Computed values

DFT-r2SCAN run on RbMg(CO3)F (space group P-62m) finished: theoretical E_g = 5.58 eV
DFT-HSE06 run on Li2SrSnTe4 (space group I-42m) finished: theoretical E_g = 1.19 eV